Computed values

compound & symmetry & system & functional & remark & result \\
\hline
AlPt$_5$Mg$_4$ & No. 123 & neutral Mg$_\text{Pt}$ center (site 1 of 3), 40 atoms per supercell, pure elements as reference & r2SCAN & - & energy of formation 1.69 eV \\
Zn$_2$Cl$_3$Br & No. 25 & Se$_\text{Cl}$ center (site 3 of 3), 1 of 12 replaced & optB88-vdW & - & total magnetization of the cell 1.001 μB; maximum local spin moment 0.508 μB \\
Ir4Co & I4/m & - & SevenNet-l3i5 (machine-learned potential) & - & C$_{44}$ 170.2 GPa; Poisson's ratio from the Hill-averaged bulk and shear moduli 0.337; longitudinal acoustic velocity (polycrystalline average) 4.854 km s⁻¹; polycrystalline shear wave velocity 2.405 km s⁻¹; θ$_D$ from the mean sound velocity 334.1 K \\
Hf$_6$ScN$_8$ & No. 225 & neutral B$_\text{i}$ center, cell size N$_{atoms}$ = 60 & HISS & doubtful & DOS near E$_F$ (about ±0.4 eV) 0.138 states/eV per atom \\
Co$_5$Y & No. 191 & Ni$_\text{Co}$ center (6-fold site), 10% Ni substitution & LDA & - & DOS near E$_F$ (about ±0.4 eV) 1.539 states/eV per atom; spin polarization near E$_F$ -54.16 %; total magnetization of the cell 11.63 μB; maximum local spin moment 1.367 μB \\
FeTa$_5$ (101) & No. 123 & d$_{slab}$ = 6.0 Å & HSE06 & - & calculated E$_{gap}$ 0.00 eV \\
Ir$_2$CaSi & No. 141 & neutral V$_\text{Si}$ center, 32 atoms per supercell, pure elements as reference & GAM & doubtful: it includes the strain energy of another functional's geometry & energy of formation 3.25 eV \\
Zn$_2$Co$_2$Ir$_2$TiZr & No. 115 & Sc$_\text{Ti}$ center, 1 of 4 replaced & r2SCAN & - & a 4.290 Å; c-axis lattice parameter 6.099 Å; average distance from the dopant site to its 8 nearest neighbors 2.649 Å; volumetric strain based on volume per atom 0.902 % \\
Ta$_2$Zn$_3$O$_8$ & No. 15 & Zr$_\text{Ta}$ center, 1 of 4 replaced & r2SCAN+rVV10 & - & total magnetization of the cell 1 μB; maximum local spin moment 0.164 μB \\
V$_2$U & No. 227 & neutral v$_\text{V}$ center, supercell size: 24 atoms, chemical potential limit: V-rich & TPSS & doubtful: it includes the strain energy of another functional's geometry & energy of formation 0.00 eV \\
TaNb2WP4 & Pmm2 & neutral P vacancy (next to 2 Nb and 4 W), 32-atom cell, from the pure elements & PET-MAD-S 1.6 (machine-learned potential) & - & energy of formation 3.28 eV \\
Sc6Rh5Ge & Immm & neutral Ge-on-Rh antisite (site 3 of 3), 24-atom cell, from the pure elements & r2SCAN & - & energy of formation 0.83 eV \\
TlGdS$_2$ & No. 166 & P$_\text{S}$ center, 12.5% P substitution & HSE06 & - & calculated widest DOS gap near the Fermi level E$_F$ 1.167 eV; calculated E$_{LUMO}$ − E$_{HOMO}$ 0.000 eV \\
LaPd6Sb & P4/mmm & - & MS1 & - & calculated E$_{gap}$ 0.00 eV \\
CoZrMg & No. 63 & - & r2SCAN & - & a 3.163 Å; b lattice parameter 17.37 Å; c-axis lattice parameter 4.014 Å; crystallographic density D$_x$ 5.254 g/cm³; mean NN distance 2.600 Å; shortest interatomic distance 2.600 Å \\
Cu$_2$Ni$_2$Ru (0001) & No. 166 & d$_{slab}$ = 10.2 Å & r2SCAN+rVV10 & - & DOS near E$_F$ (about ±0.2 eV) 0.783 states/eV per atom \\